DFT results

Calculations on LaGd2CuO6 (space group P-1) with r2SCAN+U, with HSE06's ε∞ yield a static dielectric constant of 16. With r2SCAN, for the best-conducting or the mean polarisation, we obtain for 1T-TiSe2 (space group P-3m1) (remark: above a zero of ε1 at 0.44 eV that is too damped to count) an energy of the lowest plasmon for the best-conducting or the mean polarisation of 7.05 eV.